First-principles data

Calculations on the reaction Ru(cod)(CO)* → Ru(cod)* + CO* on Ru(0001) (cod: 1,5-cyclooctadiene) with rev-vdW-DF2 (remark: this method puts whole depositions too far uphill) yield a Δ_rE for separately adsorbed species of 0.17 eV.